Simulation summary

r2SCAN gives PtAgAu3 (C2/c) a ρλ product along the least favorable axis of 15.0 ×10⁻¹⁶ Ω m².
r2SCAN gives AgPdSe$_2$ (R3m, #160) a ρλ product along the least favorable axis of 16.4 ×10⁻¹⁶ Ω m².
r2SCAN gives Ca2Ir2Sn (Immm) a ρλ product along the least favorable axis of 30.7 ×10⁻¹⁶ Ω m².
r2SCAN predicts that CoGe3 (Cmce) has a ρλ product along the least favorable axis of 23.7 ×10⁻¹⁶ Ω m².